Computed values

DFT (r2SCAN) gives trigonal BaGa2Pt2Sr (space group P-3m1, trigonal) a shortest Pt–Ga distance of 2.51 angstrom, a shortest Sr–Pt distance of 3.34 angstrom and a shortest Ba–Ga distance of 3.50 angstrom.
DFT (r2SCAN) predicts that tetragonal Bi2Sc3Zr (space group P-4m2, tetragonal) has a shortest Sc–Bi distance of 3.00 angstrom and a shortest Sc–Zr distance of 3.03 angstrom.
DFT (r2SCAN) gives hexagonal GeRh3Zr2 (space group P6_3/mmc, hexagonal) a shortest Rh–Ge distance of 2.52 angstrom and a shortest Zr–Rh distance of 2.88 angstrom.
DFT (r2SCAN) predicts that tetragonal GaLa2Pd2 (space group P4/mbm, tetragonal) has a Pd–Pd nearest-neighbor distance of 2.80 angstrom, a shortest La–Pd distance of 2.88 angstrom and a shortest Pd–Ga distance of 3.04 angstrom.
r²SCAN+rVV10 gives C24H30N4O6P2 (space group P-1) a shortest H–O distance of 1.03 angstrom, a shortest H–N distance of 1.06 angstrom, a shortest C–H distance of 1.08 angstrom, a shortest C–N distance of 1.34 angstrom, a C–C nearest-neighbor distance of 1.37 angstrom and a shortest P–O distance of 1.51 angstrom.
DFT (r2SCAN) gives YCoIn2 (space group Cmcm) a shortest Co–In distance of 2.69 angstrom and a shortest Y–Co distance of 3.06 angstrom.
DFT (r2SCAN) gives monoclinic Ag2Ga3La2 (space group C2/m, monoclinic) a Ga–Ga nearest-neighbor distance of 2.55 angstrom, a shortest Ag–Ga distance of 2.70 angstrom and a shortest La–Ga distance of 3.21 angstrom.
r²SCAN+rVV10 gives cubic Ca3I3P (space group I4_132, cubic) a shortest Ca–P distance of 2.87 angstrom and a shortest Ca–I distance of 3.15 angstrom.